crystal & case & functional & remark & reaction threshold energy from thermochemistry at 0 K [eV] \\
\hline
gas-phase dissociative electron attachment e⁻ + SbH(iPr)2 → SbH(iPr)⁻ + iPr & - & PBE0-D3(BJ)//ωB97X-D3(BJ) & not checked against measurements & 0.95 \\
gas-phase dissociative ionization e⁻ + MgCpPh → MgCp + Ph⁺ + 2 e⁻ & - & PBE0-D3(BJ)//ωB97X-D3(BJ) & not checked against measurements & 11.23 \\
gas-phase ion-pair formation e⁻ + AsH(OiPr)2 → As(OiPr)2⁺ + H⁻ + e⁻ & - & ωB97M-V//ωB97X-D3(BJ) & not checked against measurements & 8.69 \\
gas-phase dissociative electron attachment e⁻ + Mn(OH)(acac) → Mn(acac)⁻ + OH & acac: acetylacetonato & B2GP-PLYP-D3(BJ)//ωB97X-D3(BJ) & not checked against measurements & 3.94 \\